Simulation summary

## amorphous HfO2 with 6.7 OH/nm², reaction O-H* + HfCp(NMe2)3 → O-Hf(C5H5)(NMe2)2* + HNMe2 (HfCp(NMe2)3 = (cyclopentadienyl)tris(dimethylamido)hafnium) at a full inhibitor layer of ethanethiol (bound by EtSH + OH* → C2H5S* + H2O; 3.3 per nm²), less one molecule per cell,, 1.19 nm² of surface per supercell
r2SCAN+rVV10 results
remark: one patch of a glass that a learned potential made
reacting H-N distance at the transition state: 1.39 Å
reacting Hf-O distance at the transition state: 2.35 Å
reacting O-H distance at the transition state: 1.16 Å
reacting Hf-N distance at the transition state: 2.28 Å